Computed values

3C-CSi, N(C)–C(Si) pair, 3C polytype, charge 0, spin 1/2, about C3v symmetry, nucleus: Si with 4 C at 1.87 to 1.94 Å, 3.05 Å from the atom with the most spin, mean of 6 alike by HSE06 hybrid DFT (remark: the isotropic part lacks core polarization) => isotropic ²⁹Si hyperfine parameter A_iso -12.6 MHz, ²⁹Si dipolar hyperfine coupling T (A∥ = a_iso + 2T) -2.03 MHz
Si-I, Zn(Si)–Te(Si) pair, charge +1, spin 1/2, about Cs symmetry, nucleus: Si with 3 Si at 2.32 to 2.36 Å and 1 Zn at 2.39 Å, with the most spin, mean of 2 alike by r2SCAN on HSE06 geometries (remark: probably depends on the cell's size; the isotropic part lacks core polarization) => isotropic ²⁹Si hyperfine parameter A_iso -38.5 MHz, ²⁹Si dipolar hyperfine coupling T (A∥ = a_iso + 2T) -15.3 MHz